Computed values

- monoclinic HfO2 in P21/c, In on Hf's site next to S on O's site, in its lowest form at each charge: DFT-HSE06 (remark: not checked against measurements) lowest principal elastic dipole moment at charge +1 and E_F = E_v (positive sign: defect expands the lattice) 7.0 eV, intermediate principal value of the elastic dipole tensor (positive = expansive) for charge state +1, Fermi level at the VBM 15.8 eV, most positive principal value of the elastic dipole tensor for charge state +1, Fermi level pinned at the VBM (positive for an expansive defect) 20.2 eV
- α-Al2O3 in R-3c, interstitial Ta, in its lowest form at each charge: DD-r2SCAN (remark: the same atoms are lower as another defect; a doubtful state; the supercell may bias an open shell's anisotropy; not checked against measurements) lowest principal elastic dipole moment at charge +4 and E_F = E_v (positive sign: defect expands the lattice) 27.5 eV, intermediate principal value of the elastic dipole tensor (positive = expansive) for charge state +4, Fermi level at the VBM 27.5 eV, most positive principal value of the elastic dipole tensor for charge state +4, Fermi level pinned at the VBM (positive for an expansive defect) 70.1 eV